| Compound | Symmetry | Theory | Result |
|---|---|---|---|
| B4As3P | P63mc | the study of doping limits (r²SCAN+rVV10, against HSE06's band edges) | lowest Fermi level attainable by p-type doping, referenced to the VBM -1.26 eV; n-type Fermi-level pinning position below the conduction band edge -0.11 eV |
| BeHg4Se5 | I-4, #82 | HSEsol | computed band gap 0.6 eV |